Calculated properties

With PBEsol, we obtain for VCo₂PtSi₂ (P2₁/m) a ⟨d⟩ from the Pt site to its 5 NNs of 2.511 angstrom.